Computed values

According to PBEsol+DMFT, substitutional titanium on the scandium site (Ti(Sc)) (12-fold site) in Sc₆SiSn₂ in No. 157 (site fraction 1/18) has a largest long-lived d-shell local moment in the paramagnetic state of 0.539 Bohr magnetons and a largest instantaneous d-shell moment m_inst of 1.719 Bohr magnetons.
According to PBEsol+DMFT, Ir substituting for Cr in L12 CrPt3 in Pm-3m (1 in 8) has a largest long-lived d-shell local moment in the paramagnetic state of 3.629 Bohr magnetons and a largest instantaneous d-shell moment m_inst of 3.845 Bohr magnetons.
According to PBEsol+DMFT, a neutral N vacancy in MgCoNi2N in P4/mmm (30-atom cell) has a largest long-lived d-shell local moment in the paramagnetic state of 1.003 Bohr magnetons and a largest instantaneous d-shell moment m_inst of 1.597 Bohr magnetons.
According to PBEsol+DMFT, the (110) surface of MnFe2Ni3 in Amm2 (3.7 Å film) has a largest long-lived d-shell local moment in the paramagnetic state of 3.881 Bohr magnetons and a largest instantaneous d-shell moment m_inst of 3.971 Bohr magnetons.
At the PBEsol+DMFT level, IrNi₇Pt₄ in No. 164 shows a largest long-lived d-shell local moment in the paramagnetic state of 0.477 Bohr magnetons and a largest instantaneous d-shell moment m_inst of 1.061 Bohr magnetons.
According to PBEsol+DMFT, the CoRu₂(0001) surface in No. 164 (12.6 Å thin film) has a largest long-lived d-shell local moment in the paramagnetic state of 0.534 Bohr magnetons, a largest instantaneous d-shell moment m_inst of 1.611 Bohr magnetons and a mass enhancement m*/m of 1.521.
According to PBEsol+DMFT, substitutional lead on the magnesium site (Pb(Mg)) in MgMnP in No. 129 (site fraction 1/8) has a largest long-lived d-shell local moment in the paramagnetic state of 3.197 Bohr magnetons and a largest instantaneous d-shell moment m_inst of 3.407 Bohr magnetons.
According to PBEsol+DMFT, substitutional nickel on the rhodium site (Ni(Rh)) in BCoRh₂Sc in No. 123 (site fraction 1/12) has a largest long-lived d-shell local moment in the paramagnetic state of 0.661 Bohr magnetons and a largest instantaneous d-shell moment m_inst of 1.486 Bohr magnetons.